We ran DFT-r2SCAN on the (0001) surface of hexagonal Sn5GaMn6Zr (P-6m2) and found that its work function Φ is 4.5 eV. When the (310) surface of cubic potassium thioantimonate (I-43m) is calculated with DFT-r2SCAN (remark: perhaps lowered by a distortion), the surface formation energy is 0.4 J/m². When orthorhombic NiBa3O4 (Pnnm) is calculated with DFT-HSE06, the mean atomic volume is 20 Å^3/atom. We ran DFT-r2SCAN on tetragonal SnMgAg2S4 (P-4) and found that its magnetic moment per atom is 0.0 μB/atom. We ran r2SCAN+rVV10 on the (111) surface of GeI2Br2 (C2/c) and found that its surface formation energy is 0.1 J/m². When BaMo6S8 (R-3) is calculated with DFT-r2SCAN (remark: the magnetic order is undecided), the magnetic moment per atom is 0.1 μB/atom. We ran the RPA on the volume (on r2SCAN's orbitals) on orthorhombic SnCu2Th2 (Cmmm) and found that its RPA atomic volume is 22.85 Å^3/atom. When La2InO2 (I4/mmm) is calculated with DFT-r2SCAN, the largest local moment is 0.65 μB, the saturation magnetisation μ_0M_s is 0.00 T and the energy of the lowest non-ferromagnetic order relative to the ferromagnetic state is -32 meV per magnetic atom. When Ruddlesden–Popper V2Sr3O7 is calculated with r2SCAN+U, the energy of bipolar splitting is 0.00 eV. We ran DFT-r2SCAN on B2 CoTi (Pm-3m) (spin-paired calculation) and found that its calculated density is 6.90 g/cm^3, its cohesive energy E_c is 4.95 eV atom⁻¹ and its N(E_F) is 1.413 per eV per atom. When the (01-12) surface of trigonal In2Sc4O9 (P-3c1) is calculated with DFT-r2SCAN, the surface formation energy is 1.3 J/m². We ran PBEsol+DMFT at 600 K, paramagnetic on Ba2CdRuO6 (C2/m) and found that its ratio of the DMFT effective mass to the band mass is 2.13, its γ per formula unit (DMFT) is 63.0 mJ/(mol K²), its DMFT instantaneous local magnetic moment is 2.091 μB, its long-lived local magnetic moment (DMFT) is 1.42 μB and its energy gap from paramagnetic DMFT is 0.0 eV.